{"compound": "Sn2CdAg2Au4", "space_group": "Cm", "method": "r²SCAN", "remark": "doubtful: the cell and its end members may not have kept one structure", "energy of mixing from Au4Ag2Cd3 and Au4Ag2Sn3 in the C2/m structure [meV/atom]": 5.836}
{"compound": "Hf2CN4", "space_group": "P-3m1", "system": "(11-20) face, film 3.5 angstroms in thickness", "method": "HSE", "computed band gap [eV]": 2.65}
{"compound": "Y6Co2Zn", "space_group": "Immm", "system": "Hf substituting for Y (13-fold site), 1 in 24", "method": "SG4", "density of states within about 0.4 eV of the Fermi level [states/eV per atom]": 1.033}
{"compound": "Au3Ba6As2P", "space_group": "Immm", "method": "PET-OMat-S+D3(BJ) (machine-learned potential)", "transverse speed of sound in a polycrystal [km/s]": 1.720, "elastic Debye temperature [K]": 181.7}